Calculated properties

## Ta3V2C5, (100) film, about 9 Å thick ({211} on the underlying cubic axes)
r²SCAN results
work function φ: 4.19 eV

## Ru₆ScP₄ [P6̄m2], neutral P monovacancy (6-fold site), 33 atoms per supercell
r²SCAN results
density of states within about 0.4 eV of the Fermi energy: 0.541 states/eV per atom

## HfMo3 [Immm]
PET-MAD-S 1.6 (machine-learned potential) results
average volume per atom: 16.9 Å3/atom

## Ti2V3Ir [R-3m]
PET-MAD-S 1.6 (machine-learned potential) results
average volume per atom: 15.1 Å3/atom

## In₃Pt₅ [Pbam]
GGA-PBEsol results
density of states within about 0.4 eV of the Fermi energy: 0.324 states/eV per atom
Hill shear modulus: 48.15 GPa
isotropic Young's modulus in the Voigt–Reuss–Hill (VRH) scheme: 133.2 GPa
Γ-point frequency of the computational cell's topmost phonon branch: 189.0 1/cm
Poisson's ratio from the Hill-averaged bulk and shear moduli: 0.384
v_L (polycrystal): 3.935 km/s

## AlCu₅Ni₆(001) surface [Immm], d_slab = 5.3 Å
HSE results
remark: doubtful: it includes the strain energy of another functional's geometry
surface energy: 1.85 J m-2

## Ca2ZnGa3Al4 [P-4m2], neutral Ga vacancy (4-fold site), 30-atom cell
HISS results
density of states within about 0.4 eV of the Fermi energy: 0.242 states/eV per atom

## ordered Au₂C₃Se₂.₅S₀.₅ [P1]
GGA-PBEsol results
E_form: 0.23 eV per atom